Simulation summary

Crystal & Space group & System & Functional & Remark & Surface energy per unit area [J/m2] \\
\hline
magnesium copper phosphide (MgCuP) & P4/nmm & (001) facet, 18.3 Å film & sX-LDA & doubtful: it includes the strain energy of another functional's geometry & 0.88 \\